compound & functional & shortest Mg-F distance (centre to ligand) [Å] & longest Mg-F distance (centre to ligand) [Å] & intrinsic atomic orbital charge on the central Mg [e] & Bader charge on the central Mg [e] & distance between the two central atoms [Å] \\
\hline
gaseous [MgF2]2 & PBE0-D3(BJ) & 1.749 & 1.897 & 1.76 & 1.79 & 2.859 \\